DFT results

hydrogen incorporated interstitially at the coincidence phase boundary between Si-terminated, (111)-oriented CoSi2 and (0001)-oriented titanium (interfacial solute density of one atom per 0.86 nm², 7:12 surface cells in coincidence at 10.9°, titanium layer strained by -2.2% and -2.2%) was studied in RPBE (remark: the same calculation in r2SCAN missed its lab check; an idealized interface, with no sites tried inside the Ti; the partner has distorted; the fracture surfaces are metastable; the interface was relaxed in a higher electronic state; the conductor would break within itself first), where its Δ(2γ_int) per solute atom in the Rice-Wang model, solute on the CoSi2 fracture surface (negative = embrittling) equals 0.32 eV.
Within r2SCAN meta-GGA, an O atom (bonded to 1 In and 3 Zn; 2.71 Å from the defect) at interstitial H (charge -1; as H on metal; nearest metals Zn at 1.6 Å, In at 2.0 Å, Zn at 2.3 Å, Zn at 2.8 Å and In at 3.3 Å) in amorphous indium zinc oxide with an atomic In:Zn ratio of 1:2 (remark: not checked against measurements; a learned potential made the glass; usually not the lowest form at this charge; without the cell's charged background, about 0.2 eV higher per unit of positive charge; with the core hole its sign may differ) is found to have an initial-state O 1s core-level binding energy shift relative to the O average in the defect-free film of 0.21 eV and an O 1s binding energy shift without final-state effects, relative to the same atom in the absence of the defect of -0.20 eV.